Computed values

formula & space group & case & method & remark & result \\
\hline
Si-H oxidation in Si(SiH$_{3}$)$_{2}$(OH)-H by ethaneperoxoic acid with HF in water (Si cluster model) & - & 3 extra explicit H2O, preassociated etchant at 1 mol/L, multistep oxidation & ωB97M-V/SMD//B3LYP-D4 & this method missed its lab check & electronic energy of the pre-reaction complex with respect to the separated reactants -41.3 kJ/mol; electronic energy of TS1 (Si–O bond formation and H transfer) relative to the separated reactants 7.8 kJ/mol; electronic energy of the first intermediate (adduct) relative to the separated reactants 6.6 kJ/mol; electronic energy of TS2 (4 H transfers) relative to the separated reactants 9.6 kJ/mol; relative electronic energy of the second intermediate (adduct, separated reactants set to zero) -18.0 kJ/mol; electronic energy of the third transition state relative to the separated reactants (H-O forms, Si-H breaks, O-O breaks and 3 H transfers) 52.7 kJ/mol \\
AlAs (aluminum arsenide) & - & Si in an interstitial position, in the lowest-energy configuration along its migration path & HSE06 hybrid DFT & not checked against measurements & one third of the trace of the isotropic elastic dipole tensor, Tr(P)/3, in the +2 charge state with the Fermi energy at the valence-band edge (positive if the defect expands the lattice) 5.6 eV \\
β-Si$_{3}$N$_{4}$ & - & complex of Hf substituting for Si and a N vacancy, net charge -1, on the nitrogen lattice site with 3 N–Si bonds of 1.73 Å & r2SCAN meta-GGA & such values missed their lab check & initial-state chemical shift of the nitrogen 1s binding energy for one atom 3.4 Å from the centre of the defect, referenced to the perfect lattice -0.63 eV \\
monoclinic ZrO$_{2}$ & - & Y substituting for Zr, total magnetization (μB): 1 for q = 0, 0 for q = -1 & HISS & the same atoms are lower as another defect; the host also self-traps holes; from an extrapolated curve; such barriers missed their lab check, and real ones can be far lower & classical activation energy for hole capture at charge -1, from the CC diagram 0.02 eV; Marcus activation energy for hole capture by the defect in charge state -1 0.02 eV \\
hafnon (HfSiO$_{4}$) & - & complex of P substituting for Si and an O vacancy, charge +1, atom: Hf with 7 O at 2.04 to 2.25 Å, 2.2 Å from the defect & PBEsol ΔSCF on r2SCAN geometries & such values missed their lab check, which had only other elements; the frozen core may make Hf's shifts 10 to 20% too large & Hf 4f core-level shift relative to the perfect crystal 0.45 eV \\
gaseous RhCp(CO)(N2) & - & name: carbonyl(cyclopentadienyl)(dinitrogen)rhodium & binary-encounter-Bethe (BEB) theory on G0W0 levels//ωB97X-D3(BJ) & not checked against measurements & total ionisation cross section σ$_{ion}$ for 50 eV electrons 23.2 Å²; total ionisation cross section σ$_{ion}$ for 70 eV electrons 24.7 Å²; total ionisation cross section σ$_{ion}$ for 100 eV electrons 24.4 Å²; total ionisation cross section σ$_{ion}$ for 200 eV electrons 19.8 Å²; total ionisation cross section σ$_{ion}$ for 500 eV electrons 11.9 Å²; total ionisation cross section σ$_{ion}$ for 1000 eV electrons 7.28 Å² \\
elementary step Ir(hfac)(CO)$_{2}$* → Ir(hfac)(CO)* + CO* on Al-precovered Ir(111) (11.2 Al/nm²) & - & 1.61 nm² cell, hfac: hexafluoroacetylacetonate & harmonic transition-state theory on rev-vdW-DF2 & this method missed its lab check on clean surfaces' barriers; the surface itself rearranges; the search may have missed a lower arrangement of the layer; may be too fast, as any rise to the separated fragments isn't counted & log10 of the reactive sticking probability at 300 °C 0.0 \\
the gas-phase oxidative addition Pt(CH3)2 + SiHCl3 → PtH(SiCl3)(CH3)2 & - & - & PW6B95-D3(BJ)//ωB97X-D3(BJ) & the same calculation in ωB97M-V missed its lab check on activation energies & singlet TS enthalpy at 298 K with respect to the isolated reactants (step 2 of 2) -96.4 kJ/mol \\
Al(C$_{2}$H$_{5}$)$_{2}$(ads) → Al(C$_{2}$H$_{5}$)(ads) + C$_{2}$H$_{5}$(ads) on Al-terminated ZrAl3-type ZrAl$_{3}$(110) & - & - & harmonic transition-state theory on RPBE//rev-vdW-DF2 & no saddle, as the path falls straight to the products; a reactant or product has no intact minimum & log10 k$_{b}$ (s⁻¹ per site, unit coverages) at 300 °C 9.5 \\
Mg-Hf co-doped h-BN-like GaN (8.33% Mg, 8.33% Hf of cation sites), constrained to be planar & - & pinned to the wurtzite polymorph's (0001) surface mesh, biaxial in-plane strain of 0%, cation disorder from a single Ga$_{40}$Mg$_{4}$Hf$_{4}$N$_{48}$ SQS & HSE06 on r2SCAN+rVV10 geometries & not checked against measurements & energy above the wurtzite film 443.1 meV per formula unit \\
silver on the nitrogen site in freestanding monolayer h-BN & - & - & r2SCAN+rVV10 with spin–orbit coupling & such values missed their lab check & ε(2+/+) − E$_{v}$ -1.15 eV; vacuum-aligned ε(+2/+1) -7.19 eV; ε(+/0) − E$_{v}$ 1.02 eV; vacuum-aligned ε(+1/0) -5.02 eV; ε(0/-) − E$_{v}$ 4.56 eV; vacuum-aligned ε(0/-1) -1.48 eV \\
HfZrO$_{4}$ (hafnium zirconium oxide) & Pc, #7 & complex of La substituting for Hf and W substituting for Hf, polar orthorhombic phase, Hf and Zr in alternate (001) planes, charge -2, spin 3/2, about C1 symmetry, nucleus: Hf with 7 O at 2.03 to 2.28 Å, 3.78 Å from the atom with the most spin & PBEsol on HSE06 geometries & hardly checked against measurements for such a metal; the isotropic part lacks core polarization & A$_{iso}$(¹⁷⁷Hf) 2.29 MHz; ¹⁷⁷Hf dipolar HFC A$_{dip}$ (A∥ = A$_{iso}$ + 2A_dip) -0.17 MHz \\
reaction Pt(CH3)2(cod)(g) + (CH3)3CNH2(g) → Pt(s) + CH3C(CH2)NH2(g) + 11/2 C2H4(g) & - & cod: 1,5-cyclooctadiene & ωB97M-V with measured sublimation enthalpies & this method missed its lab check & enthalpy of reaction at 298 K 2.76 eV \\
vitreous La$_{2}$Si$_{2}$O$_{7}$ & - & reaction Si-O + CH3OH → Si-OCH3 + H-O of one molecule with one Si-O bond, at one 1.63 Å bond picked for a low transition state and for a low product, with the attacked Si bonded to 4 O, and the leaving O to 1 Si and 2 La at angles of 100° and 130° to the bond & rev-vdW-DF2 on r2SCAN+rVV10 geometries & barely checked against measurements; a learned potential made the glass; other bonds change too; probably about 0.2 eV too low, to judge by coupled cluster on molecules; the search is unsure in glasses with a metal; the highest of 2 saddles; includes the molecule's move from another atom, where it may react more easily & E$_{TS}$ − E(lowest state of the molecule beside the bond) 0.26 eV \\
Me-amd adsorbed on Co/Si-terminated CoSi2(110) & - & Me-amd: N,N'-dimethylacetamidinate & r2SCAN+rVV10//rev-vdW-DF2 & the same calculation in rev-vdW-DF2 missed its lab check & E$_{form}$ (ref. CH$_{4}$(g), NH$_{3}$(g), H$_{2}$(g)) 3.09 eV \\
bare Mo(110) & - & N atom (bonded to 2 C and Mo) of intact adsorbed Mo(NMe2)4, coverage 0.89 per nm² & PBEsol ΔSCF on r2SCAN+rVV10 geometries & its lab check passed, but had no case like this; partly dissociated, with a bond stretched by over 18% & N 1s binding energy (referenced to the Fermi level, calibrated to one measured line) 398.13 eV \\
the reaction Al(CH3CH(CH2)CH3)3* → Al(CH3CH(CH2)CH3)2* + CH3CH(CH2)CH3* on Al/Sc-terminated Al3Sc(111) precovered with 2.5 (Cp) per nm² & - & 2.03 nm² cell & r2SCAN+rVV10//rev-vdW-DF2 & the same calculation in rev-vdW-DF2 missed its lab check on clean surfaces' barriers; the surface itself rearranges & transition-state energy relative to the adsorbed reactant 0.87 eV \\
gas-phase reaction WF6 + Si(OH)3(Si(OH)3) → W(Si(OH)3)F5 + SiF(OH)3 & - & second reactant: a molecular model of an oxygen vacancy, which is an Si-Si bond; surface modeled: silica & ωB97X-D3(BJ) & - & length of the reacting W–F bond in the first reactant 1.84 angstrom; MBO(W–F) for the reacting bond in the first reactant 1.09; Hirshfeld charge of W in the first reactant 0.99 e; silicon-silicon internuclear separation in the reacting bond of the second reactant 2.32 angstrom; Mayer bond order of the reactive silicon–silicon bond in reactant 2 0.88; Hirshfeld charge of the reacting Si atom in the second reactant 0.42 e \\
Al3Ir & P63/mmc & free-standing 0.64 nm thick (11-20) film, 3 atomic layers, 300 K, current along [0001] & r2SCAN meta-GGA & not checked against measurements & Sharvin conductance per width G$_{Sh}$/W at a Fermi-level offset of -0.2 eV 3.66 G₀/nm; Sharvin conductance per width G$_{Sh}$/W at a Fermi-level offset of -0.1 eV 3.14 G₀/nm; Sharvin conductance per width G$_{Sh}$/W at a Fermi-level offset of +0.1 eV 3.47 G₀/nm; Sharvin conductance per width G$_{Sh}$/W at a Fermi-level offset of +0.2 eV 3.02 G₀/nm \\
α-Ga$_{2}$O$_{3}$ & - & Ag in an interstitial position & G0W0@r2SCAN + r2SCAN relaxation energies & a lower state may be missing; less sure for a partly filled d or f shell; the host's gap may be too narrow; not converged with the cell's size; not checked against measurements & ε(2+/+) − E$_{v}$ 1.96 eV \\
cubic Y2O3 & Ia-3 & Hf on Y's site next to interstitial O, charge 0, spin 1/2, on the Y site with 6 O at a mean 2.28 Å, about C1 symmetry, nucleus: Y with 7 O at 2.23 to 2.52 Å, 2.52 Å from the atom with the most spin & HSE06 hybrid DFT & this charge is never the stable one; the isotropic part lacks core polarization & A$_{iso}$(⁸⁹Y) -0.52 MHz; ⁸⁹Y dipolar hyperfine coupling constant T (A∥ = A$_{iso}$ + 2T) -1.42 MHz \\
4H-SiC & - & complex of N substituting for C and a C vacancy, on a hexagonal C lattice site and a quasi-cubic C lattice site, respectively, total spin moment 1 μB in the +2 charge state and 0 μB in the +1 charge state & HSE06 hybrid DFT & the pair isn't bound at some charges; other motions may carry the capture; such barriers missed their lab check, and real ones can be far lower & Marcus barrier for electron capture in charge state +2 0.42 eV \\
the aqueous equilibrium [TiO(H3SiO4)2(H2O)3] ⇌ [Ti(H3SiO4)2(OH)3(H2O)]⁻ + H⁺ & - & ligand, in any protonation state: silicate & ωB97M-V/SMD//B3LYP-D4 with no outer waters and a literature proton hydration energy & this method missed its lab check; the method's mean absolute error on like measurements is 4.1 log units & −log K$_{a}$ at 25 °C 3.9; standard free energy of reaction (ΔG°_r, 25 °C) 22.0 kJ/mol \\
ZrN (100) surface, bare before adsorption, with 14.3 × 10¹⁴ Br atoms/cm² adsorbed & - & reaction HBr(g) → Br(surface) + 1/2 H2(g), 0.84 nm² slab cell & r2SCAN+rVV10 & not checked against measurements; a rebuilt layer, which a real surface needn't reach; its electronic state is in doubt & integral reaction energy at this coverage, averaged from zero coverage -1.51 eV \\